Computed values

Crystal; Symmetry; Method; Remark; Mixing enthalpy with respect to Pm BiSbAs₂ and Pm BiSbP₂ [meV per atom]
BiSbAsP; P1, triclinic; MS-PBEl; doubtful: it includes the strain energy of another functional's geometry; 2.783